DFT results

[DFT-HSE06] InAlP2 [P-4m2], interstitial Ti: distance from the Ti atom to its nearest neighbour, P (charge +3) = 2.41 Å, distance from the Ti atom to its nearest neighbour, P (charge +2) = 2.42 Å, distance from the Ti atom to its nearest neighbour, Al (charge +1) = 2.64 Å, distance from the Ti atom to its nearest neighbour, P (charge 0) = 2.52 Å